formula, symmetry, theory, bulk modulus [GPa]
B20 RuGe, P213, r2SCAN, 187